Computed values

4H-carborundum in P63mc, Si-site Mg neighboring Si-site Mg (Mg_Si–Mg_Si), 4H polytype, charge -1, spin 3/2, on the hexagonal site of Si and the quasi-cubic site of Si, about C1 symmetry, nucleus: Mg with 4 C at 2.05 to 2.15 Å, part of the defect, 2.09 Å from the atom with the most spin / DD-PBE0 on HSE06 geometries (remark: the isotropic part lacks core polarization) / isotropic ²⁵Mg hyperfine coupling a 2.94 MHz / axial ²⁵Mg hyperfine coupling b (A∥ = a + 2b) -0.90 MHz
Si-Ge bond-breaking step in wet etching of SiGe (modeled by the Si(OH)F2-GeH3 cluster) by liquid water, 3 additional explicit water molecules, pure water, associative mechanism / LC-ωPBE-D3(BJ)/SMD//B3LYP-D4 (remark: this method missed its lab check) / Gibbs energy of the reactant complex relative to the separated reactants (25 °C) 13.0 kJ/mol / Gibbs energy of the first transition state relative to the separated reactants (Si-O forms and 2 H transfers, 25 °C) 47.4 kJ/mol / Gibbs energy of the first intermediate relative to the separated reactants (adduct, 25 °C) 32.5 kJ/mol / Gibbs energy of the second transition state relative to the separated reactants (Si-Ge breaks, 25 °C) 87.7 kJ/mol / Gibbs energy of the second intermediate relative to the separated reactants (with the bond broken and a new group on the center, 25 °C) 69.9 kJ/mol / Gibbs energy of the product complex relative to the separated reactants (25 °C) -83.8 kJ/mol